When monoclinic SnLa<sub>2</sub>I<sub>8</sub> (C2/m, monoclinic) is calculated with r2SCAN+rVV10, the 5p-projected electron count per I site in the occupied bands is 5.2 and the DOS-weighted average of E − E<sub>VBM</sub> over occupied I 5p states is -2.20 eV.
We ran r2SCAN on Ni2PtGe (P4/mmm) and found that its shortest Ni–Ge bond length is 2.60 angstrom and its shortest Ni–Pt bond length is 2.60 angstrom.
When monoclinic Ga<sub>2</sub>NaI<sub>8</sub> (C2/m, monoclinic) is calculated with HSE06, the calculated electronic band gap is 0.00 eV.
We ran r2SCAN on tetragonal InAuPt<sub>2</sub> (I4/mmm, tetragonal) and found that its ε<sub>2</sub> at 0.5 eV excluding the intraband (Drude) term is 17, its ε<sub>2</sub> at 0.75 eV excluding the intraband (Drude) term is 30, its ε<sub>2</sub> at 1 eV excluding the intraband (Drude) term is 16, its ε<sub>2</sub> at 1.25 eV excluding the intraband (Drude) term is 17, its ε<sub>2</sub> at 1.5 eV excluding the intraband (Drude) term is 17 and its ε<sub>2</sub> at 2 eV excluding the intraband (Drude) term is 17.